{"compound": "Sc2SnSe5", "space_group": "Cm", "method": "r2SCAN+rVV10", "magnetic moment per atom [Bohr magnetons per atom]": 0.00}
{"compound": "Mn2Zn3Sb4", "space_group": "P3m1", "method": "r2SCAN+rVV10", "magnetic moment per atom [Bohr magnetons per atom]": 0.90}
{"compound": "ZnAl2SnO6", "space_group": "P-3m1", "method": "r2SCAN+rVV10", "magnetic moment per atom [Bohr magnetons per atom]": 0.00}
{"compound": "Ag2AlBO4", "space_group": "Pc", "method": "r²SCAN", "magnetic moment per atom [Bohr magnetons per atom]": 0.00}
{"compound": "ScZr2NbFe8", "space_group": "R3m", "method": "r2SCAN+rVV10", "magnetic moment per atom [Bohr magnetons per atom]": 1.19}
{"compound": "AlCrGeSe5", "space_group": "R3m", "method": "r2SCAN+rVV10", "remark": "the magnetic order is undecided", "magnetic moment per atom [Bohr magnetons per atom]": 0.37}
{"compound": "Zn4SnGe4As6Te", "space_group": "F-43m", "method": "r²SCAN", "magnetic moment per atom [Bohr magnetons per atom]": 0.00}
{"compound": "Nb4GaC3", "space_group": "P6_3/mmc", "method": "r²SCAN", "magnetic moment per atom [Bohr magnetons per atom]": 0.00}